With r2SCAN+rVV10, we obtain for a C atom (in CHO2; bonded to H and 2 O) of reacted HCOOH (split into CHO2 (on Ga) and H (on O)) on pristine β-Ga2O3(010) (adsorbed at an areal density of 0.73/nm²) (remark: the surface is metastable, as it has a lower form; other products may be lower) a C-H bond distance of 1.10 Å, a C-O bond length (min) of 1.25 Å, a largest bonded C–O distance of 1.27 Å and a z coordinate relative to the highest non-hydrogen atom of the slab without adsorbate of 2.2 Å.